Calculated properties

Calculations on Hf2Sc2O7 (No. 12) with hybrid DFT (HSE06) yield a ⟨d⟩ from the Sc site to its 6 NNs of 2.163 Å.
Calculations on ScInCu2O4 (No. 12) with DFT (r2SCAN) yield a ⟨d⟩ from the Sc site to its 6 NNs of 2.128 Å.
Calculations on TaScBa2O6 (No. 12) with hybrid DFT (HSE06) yield a ⟨d⟩ from the Sc site to its 6 NNs of 2.120 Å.